Simulation summary

According to DFT-LDA, polar orthorhombic (Pca21) HfO2 with La on 6.25% of the cation sites and Nb on 6.25% of the cation sites (stress-free, one quasi-random Hf28La2Nb2O64 cell, uniform polarization reversal through the tetragonal structure) (remark: not checked against measurements; the tetragonal structure is distorted) has a switching barrier of 48.8 meV per formula unit, an energy of the reversed state relative to the start, with the dopants left in place of -5.5 meV per formula unit and a spontaneous polarization (half the charge switched along c) of 54.9 μC/cm².
According to HSE06 hybrid DFT, Mg in an interstitial position in polar orthorhombic hafnium(IV) oxide (#29) (remark: this charge state isn't settled) has a distance from the Mg atom to its nearest neighbour, O (charge -2) of 1.93 Å.
At the r²SCAN+rVV10 level, a rutile TiO2 supercell (8 formula units) with 1 Ge substituting for Ti ((001) epilayer with -2% biaxial strain, sp. gr. C2/m) (remark: not checked against measurements) shows a mean bond length of Ti of 1.939 Å, a shortest bond of Ti of 1.901 Å, an effective coordination number of Ti of 6, a largest displacement of Ti from its ideal site of 0.07 Å, a mean bond length of Ge of 1.891 Å and a shortest bond of Ge of 1.888 Å.
According to LAK on r²SCAN geometries, 3C-SiC (space group F-43m) doped with 3.0×10²¹ cm⁻³ P occupying 6.25% of the C sites (non-SOC calculation, ordered array of neutral impurities, host at its undoped r2SCAN lattice constants) (remark: not checked against measurements) has a shift on doping of the lowest level into which the conduction band edge splits of -0.771 eV, a spectral weight of the lowest level into which the conduction band edge splits of 32 %, a shift on doping of the second-lowest level into which the conduction band edge splits of -0.052 eV and a spectral weight of the second-lowest level into which the conduction band edge splits of 66 %.
According to rev-vdW-DF2//r²SCAN+rVV10, the reaction O-H* + Hf(NEtMe)4 → O-Hf(NEtMe)3* + HNEtMe (first ligand exchange) on hydroxylated (010) surface of β-Ga2O3 with terminal and bridging OH densities of 5.8 and 5.8 nm⁻², respectively (1.37 nm² surface cell) (remark: r2SCAN+rVV10 missed its lab check on barriers; a barrierless path may exist; a lower path may exist) has an activation barrier (from the adsorbed state) of 0.11 eV, a transition-state energy (relative to the separated reactants) of -1.30 eV, a reverse barrier (from the adsorbed products) of 0.78 eV and an overall barrier (largest rise from any state to a later one, desorption included) of 0.74 eV.
According to PBE0-D3(BJ)//ωB97X-D3(BJ), the gas-phase dissociative electron attachment e⁻ + nPrSH → CH3CH2CHSH + H⁻ (parent molecule: 1-propanethiol) (remark: not checked against measurements) has a thermochemical threshold energy at 0 K of 3.22 eV.
According to r²SCAN+rVV10, O-deficient, Y-doped monoclinic HfO2 (P21/c), 6.25% of cation sites holding Y and 1.56% of O sites empty for charge neutrality (epitaxially strained to the (001) plane of the polar phase at -2% biaxial strain, in its own lowest-energy orientation, single Hf30Y2O63 SQS) has a density of 10.109 g/cm³ and an effective polar phonon frequency of 360 cm-1.
At the r²SCAN+rVV10 level, one Ne atom on free-standing monolayer h-BN with a triangular nine-atom hole (six B and three N) whose 9 rim atoms each carry one H (in the van der Waals well) shows a computed gap between the filled and empty levels at Γ (in a periodic sheet of 96 atoms) of 4.79 eV.
According to r2SCAN meta-GGA, an interstitial Sn impurity in hydrogenated silicon nitride dielectric (amorphous SiN:H, [H] = 20 at.%) (charge 0 e, most stable site in each amorphous cell, cell-averaged) (remark: the glass is a bond-switching model; the guest binds to a flaw of the glass in some cells) has a Bader charge of Sn of 1.10 e and a net spin moment of 0 μB.
According to r²SCAN + Boltzmann transport with a constant mean free path, shandite (Ni3Pb2S2) (relaxed using the r2SCAN functional) (remark: this method missed its lab check; the bands' parts of the mean Hall coefficient nearly cancel, so unequal scattering could change even its sign) has an apparent carrier density from the size of the mean Hall coefficient at 295 K of 1.17 ×10²² cm⁻³ and a Hall mobility at 295 K per nm of mean free path of 1.56 cm²/(V s).
According to r2SCAN meta-GGA, wurtzite Al0.75Sc0.25N alloyed with B at 8.33% of the cation sites (fully relaxed, one Al32Sc12B4N48 SQS, uniform switching through the layered hexagonal (P6_3/mmc) structure) (remark: the same calculation in r2SCAN+rVV10 missed its lab check; real films switch at far lower fields) has an intrinsic coercive field from the path's steepest slope (forward) of 21.9 MV/cm and an intrinsic coercive field from the path's steepest slope (backward) of 24.7 MV/cm.
At the B3LYP-D4/C-PCM level, the intermediate in the aqueous cleavage of the Si-O bond of Si(OH)-O at a corner of the prism Si6O9, on the edge between its two triangles, whose other corners bear H (a cluster model of SiO2) by OH⁻ (3 further explicit waters, etchant at 1 mol/L, associative path; at this point: adduct) shows a Si-O distance (bond to the leaving group) of 1.690 Å.
At the r²SCAN+rVV10//PBE0-D3(BJ) level, the gas-phase reaction Al(EtCp)(CH3)2 → Al(cyclo[C(CH2)CHCHCHCH])(CH3)2 + CH3 (remark: not checked against measurements) shows a reaction enthalpy at 298 K of 276.8 kJ/mol.
According to r²SCAN+rVV10//rev-vdW-DF2, *CH3 → *CH2 + *H on the Ni/Si-terminated NiSi(111) facet (remark: not checked against measurements) has a reaction energy (each species adsorbed separately) of 0.06 eV.
According to transition-state theory on rev-vdW-DF2//r²SCAN+rVV10, the reaction [C5H6O2]H* + RuCp2 → [C5H6O2]Ru(C5H5)* + CpH (RuCp2 = bis(cyclopentadienyl)ruthenium) at a full inhibitor layer of acetylacetone (enol) (bound by Hacac → C5H7O2* + ½ H2; 2.5 per nm²) on bare Ru(0001) slab (lateral cell area 1.57 nm², under 10 Pa of gas) (remark: not checked against measurements; with estimated vibrations) has a log10 of the rate constant of the reaction from the adsorbed state in s⁻¹ (250 °C) of -10.7.
At the HSE06 on r²SCAN geometries level, an O atom (bonded to 3 In; 2.32 Å from the defect) at an O vacancy (charge +2; the missing O was bonded to 4 In; nearest metals In at 2.1 Å, In at 2.2 Å, In at 2.4 Å, In at 2.8 Å and In at 3.6 Å) in amorphous In-Zn-O with In:Zn = 5:1 (remark: such values missed their lab check; a learned potential made the glass) shows a quadrupole coupling C_Q of ¹⁷O of 6.05 MHz.
At the optB88-vdW//r²SCAN+rVV10 level, Mo(C6H6)2 adsorbed on hydroxylated monoclinic ZrO2(-111) with 4.5 bridging OH nm⁻² (1.33 nm² supercell) (remark: not checked against measurements; a structure isn't fully relaxed) shows a molecular adsorption energy (negative if bound) of -0.94 eV.
At the optB88-vdW//r²SCAN+rVV10 level, the reaction Ru(tmm)(CO)3 → Ru(tmm)(CO)2* + CO* (Ru(tmm)(CO)3 = tricarbonyl(trimethylenemethane)ruthenium) at a full inhibitor layer of pivalic acid (bound by tBuCOOH → C5H9O2* + ½ H2; 3.4 per nm²) on bare Cu(111) slab (1.48 nm² supercell) (remark: not checked against measurements; an unconfirmed saddle; the inhibitors move aside, over an unknown barrier) shows a transition-state energy (relative to the separated reactants) of 2.29 eV, an activation barrier (from the adsorbed state) of 2.90 eV and a shift of the transition-state energy by the inhibitor (inhibited less uninhibited surface, each at its best site) of 2.33 eV.
At the r²SCAN+rVV10 level, single Zn atom on Se-deficient freestanding monolayer GaSe, one Se atom removed from the top surface (initial adsorption site, atom arriving from below) (remark: this method missed its lab check) shows a height above the sheet's mid-plane of -5.35 Å.
According to rev-vdW-DF2, WOBr3 adsorbed on W(110) (remark: a bond is so stretched that an adsorbate may be little more than its pieces; some starts fell apart, so it may be short-lived) has a shortest bond from adsorbate W to surface W of 2.65 Å, a shortest bond from adsorbate Br to surface W of 2.68 Å, a shortest bond from adsorbate O to surface W of 2.01 Å, a W-Br bond length within the adsorbate of 2.50 Å and a W-O bond length within the adsorbate of 1.84 Å.
At the PBEsol + Boltzmann transport with a constant mean free path level, MoPt2Si3 (#26) (r²SCAN geometry, a < c < b setting) (remark: the same calculation in r2SCAN missed its lab check; so anisotropic that a polycrystal's value can lie far from the mean) shows an apparent carrier density from the size of the mean Hall coefficient at 295 K of 13.7 ×10²² cm⁻³ and a Hall mobility at 295 K per nm of mean free path of 0.183 cm²/(V s).
According to r²SCAN+rVV10, bis(1,4-di-tert-butyl-1,4-diazabutadiene)cobalt adsorbed on hydroxylated α-Al2O3(0001), with 15.3 bridging OH per nm² (coverage 0.73 per nm², intact) (remark: not checked against measurements) has an adsorption energy (negative if bound) of -1.11 eV.
At the optB88-vdW//rev-vdW-DF2 level, the reaction Ni(acac)2(g) + 2/3 Si3H8(g) → NiSi2(s) + 3 C2H2(g) + 4 CO(g) + 20/3 H2(g) (acac: acetylacetonate) (remark: this method missed its lab check, putting depositions too far uphill) shows an electronic reaction energy of 11.78 eV, a reaction free energy with each gas at 1 bar (200 °C) of 2.35 eV, a reaction free energy with each gas at 1 bar (300 °C) of 0.69 eV and a reaction free energy with each gas at 1 bar (400 °C) of -0.97 eV.
According to r²SCAN+rVV10, the AlN(10-10) surface carrying 8.6 adsorbed fluorine atoms per nm², with no adsorbates beforehand (0.93 nm² surface cell) (remark: a rebuilt layer, which a real surface needn't reach) has a highest occupied level of the slab's upper half (relative to vacuum) of -6.88 eV and a lowest unoccupied level of the slab's upper half (relative to vacuum) of -3.06 eV.
At the binary-encounter-Bethe (BEB) theory on Hartree-Fock orbitals with an ωB97M-V threshold level, gaseous CFBrI2 (name: bromofluorodiiodomethane) (remark: not checked against measurements) shows a total electron-impact ionization cross section at 10 eV of 0.109 Å², a total electron-impact ionization cross section at 12 eV of 1.19 Å², a total electron-impact ionization cross section at 15 eV of 3.83 Å², a total electron-impact ionization cross section at 20 eV of 7.64 Å², a total electron-impact ionization cross section at 30 eV of 12.3 Å² and a total electron-impact ionization cross section at 50 eV of 15.5 Å².
According to CCSD(T)//ωB97X-D3(BJ), SnF(NH2)2 → SnF(NH2) + NH2 (gas phase) (remark: not checked against measurements) has a bond dissociation energy at 0 K of 1.10 eV.
According to scalar-relativistic LDA, an isolated S⁰–Ti⁰ atom pair (most stable electronic state found, E = 0 for the dissociated atoms) (remark: not checked against measurements) has an interaction energy (0.15 Å apart) of 12008.2 eV, an interaction energy (0.2 Å apart) of 6882.8 eV, an interaction energy (0.25 Å apart) of 4401.7 eV, an interaction energy (0.3 Å apart) of 2954.7 eV, an interaction energy (0.35 Å apart) of 2012.8 eV and an interaction energy (0.4 Å apart) of 1417.9 eV.
According to harmonic transition-state theory on optB88-vdW//rev-vdW-DF2, the reaction AlH2(CH2CHCH2)* → AlH2* + CH2CHCH2* on Al/Rh-terminated RhAl(110) (remark: the same calculation in rev-vdW-DF2 missed its lab check on barriers) has a log10 of the forward rate constant in s⁻¹ (200 °C) of 7.0, a log10 of the forward rate constant in s⁻¹ (300 °C) of 7.6, a log10 of the forward rate constant in s⁻¹ (400 °C) of 8.1, a log10 of the backward rate constant in s⁻¹ (300 °C, per site at unit coverages) of 8.0 and a log10 of the reaction probability per collision from the gas (300 °C) of 0.0.
According to LAK + Landauer transport, the asymmetric 45° (-2 0 1)/(-9 1 2) GB in θ-phase CuAl2 (remark: the same calculation in r2SCAN missed its lab check on pure metals' clean boundaries) has a specific resistance of 0.958 fΩ m², a mean electron reflection probability (incident from the (-2 0 1) grain) of 47.0 %, a mean electron reflection probability (incident from the (-9 1 2) grain) of 46.4 % and a Landauer conductance per area of 0.4874 ×10¹⁵ S/m².
At the HISS level, a single O vacancy in the near-interface region of an amorphous SiO2/(-201)-oriented β-Ga2O3 structure (interface 1, depth 1.4 Å into a-SiO2, 2 silicon neighbors) (remark: one site in one model; a metastable level in HSE06; the same calculation in HSE06 missed its lab check) shows a transition level above valence band of β-Ga2O3 (+1/0) of 3.22 eV.
According to RPBE, a Ga substitutional in α-cobalt metal (remark: this method missed its lab check) has a relaxation volume of 2.4 Å³, a slope of the formation energy with tensile biaxial strain in the (001) plane of -38 meV/% and a slope of the formation energy with tensile strain under uniaxial stress along [100] of -11 meV/%.
According to LAK + Boltzmann transport with a constant mean free path, L12 Ga3Sc (#221) (relaxed using the r2SCAN functional) (remark: not checked against measurements) has a transverse orbital magnetoresistance Δρ/ρ (averaged over three axes, with field times mean free path at 100 T nm) of 1.2 %, a transverse orbital magnetoresistance Δρ/ρ (averaged over three axes, with field times mean free path at 1000 T nm) of 31 %, a longitudinal orbital magnetoresistance Δρ/ρ (averaged over three axes, with field times mean free path at 100 T nm) of 0.84 % and a longitudinal orbital magnetoresistance Δρ/ρ (averaged over three axes, with field times mean free path at 1000 T nm) of 15 %.